{"compound": "clean monoclinic HfO2(001) slab", "system": "surface Hf atom (bonded to 6 O, and to F of the adsorbate; 1.1 Å below the adsorbate-free surface's top heavy atom) beside reacted WF6 (split into F5OW (with O from the slab, on Hf) and F (on Hf)), adsorbate coverage of 0.95 per nm²", "method": "r2SCAN ΔSCF on r2SCAN+rVV10 geometries", "remark": "its lab check passed, but had no case like this; the surface is metastable, as it has a lower form; its calibration, in a metal, may not carry over; other products may be lower; less sure for a transition metal in a compound", "Hf 4f7/2 binding energy (referenced to the vacuum level of the adsorbate-free surface, calibrated to one measured line) [eV]": 21.96}